Computed values

r2SCAN predicts that Hf3ZrRh2 (P4/mmm) has a small-sphere absorption in water over the 400–700 nm range of 19 μm²/μm³ and a small-sphere absorption in water over the 700–1350 nm range of 4.2 μm²/μm³.
r2SCAN predicts that YAgPb (P-62m, no. 189) has a calculated energy band gap of 0.0 eV.
r2SCAN predicts that ZrTi2Ga (P4/mmm, no. 123) has a formation energy per atom of -0.3 eV per atom.
HSE06 gives CaRhIO6 (P-31c) a calculated energy band gap of 3.4 eV.
r2SCAN gives walstromite (BaCa2Si3O9) a G-modulus of 44.2 GPa, an E of 113 GPa, a Poisson's ratio (μ) of 0.28, a ρ_calc of 3.71 g/cm^3, an inverse volume compressibility of 85.7 GPa and an A^U of 0.39. Experiment gives it a density of 3.73 g/cm³ (walstromite, synthetic, X-ray cell).
r²SCAN+U predicts that Y3MnO7 (C2221) has a C44 of 99.2 GPa, a C55 of 97.0 GPa and a C66 of 82.1 GPa.
r2SCAN predicts that Pd2SnGe (Pmn21, no. 31) has a Pd 4d contribution to N(EF) in states per eV per Pd atom of 0.15, a Sn 5s contribution to N(EF) in states per eV per Sn atom of 0.068, a Sn 5p contribution to N(EF) in states per eV per Sn atom of 0.25, a Ge 4s contribution to N(EF) in states per eV per Ge atom of 0.080 and a Ge 4p contribution to N(EF) in states per eV per Ge atom of 0.26.
r2SCAN gives V4AuGaN2 (P-6m2, no. 187) a worst-axis ρ0λ of 37.3 ×10⁻¹⁶ Ω m² and a degree of spin polarization of the current of 0.0 %.
r2SCAN gives Pt6AuZn (P4/mmm, no. 123) a ⟨ε2^inter⟩ (800–2500 nm) of 57.
r2SCAN gives Ba2ZnMoO6 (Fm-3m, no. 225) a bulk elastic modulus of 141 GPa.
r²SCAN+rVV10 predicts that Ba2AuAs (R3m, no. 160) has a ΔE_hull of 122 meV atom⁻¹, a cohesive energy of 3.86 eV per atom, a ρ_calc of 6.10 g/cm^3 and a formation energy with SOC of -1.004 eV per atom.
r2SCAN predicts that AgF2 (Cmce) has an average Ag Bader charge of 1.29 e and an average F Bader charge of -0.64 e.
r2SCAN gives MgZr2Pd9 (P4/mmm, no. 123) a per-atom electron population of the occupied Zr(4d) states of 2.8, a mean energy of the filled zirconium 4d states measured from the Fermi level of -3.09 eV, a per-atom electron population of the occupied Pd(4d) states of 9.3 and a mean energy of the filled palladium 4d states measured from the Fermi level of -2.86 eV.
r²SCAN+rVV10 gives CaAg2Te2 (P-3m1, no. 164) a mean atoms-in-molecules (AIM) basin volume for Ag of 22.2 Å³, a mean atoms-in-molecules (AIM) basin volume for Ca of 14.7 Å³ and a mean atoms-in-molecules (AIM) basin volume for Te of 38.1 Å³.
r2SCAN gives Ca3Hf2ZrP6 (C2/m, no. 12) an EFG Vzz (Hf) of -4.31 ×10²¹ V/m², a ηQ(Hf) of 0.01, an absolute value of the nuclear quadrupole coupling constant of hafnium of 351 MHz, a highest-frequency Hf NQR line of 75.3 MHz, an EFG Vzz (Zr) of -1.68 ×10²¹ V/m² and a ηQ(Zr) of 0.02.
r2SCAN gives MoRhPt (Imm2) a bulk elastic modulus of 292 GPa.